Simulation summary

4H-SiC, defect pair of S incorporated on the C sublattice and vanadium incorporated on the Si sublattice, 4H polytype, charge 0, spin 3/2, on the quasi-cubic site of C and the quasi-cubic site of Si, about Cs symmetry, nucleus: C with 3 Si at 1.81 to 1.83 Å and 1 V at 2.04 Å, 2.04 Å from the atom with the most spin, mean of 2 alike / DD-PBE0 on HSE06 geometries / A_iso(¹³C) -8.61 MHz / ¹³C anisotropic hyperfine parameter b (A∥ = a + 2b) -0.84 MHz / atomic spin population (Voronoi partitioning) 0.043 electrons
cubic diamond (C), defect pair of a substitutional B impurity and a substitutional Si impurity (B_C–Si_C), charge 0, spin 1/2, about C3v symmetry, nucleus: C with 4 C at 1.53 to 1.54 Å, 3.71 Å from the atom with the most spin, mean of 3 alike / HSE06 hybrid DFT / A_iso(¹³C) 8.24 MHz / ¹³C anisotropic hyperfine parameter b (A∥ = a + 2b) 1.88 MHz / atomic spin population (Voronoi partitioning) 0.012 electrons / s contribution to the site's PAW-sphere spin magnetisation 0.001 electrons / atomic p spin population ρ_p (PAW sphere) 0.008 electrons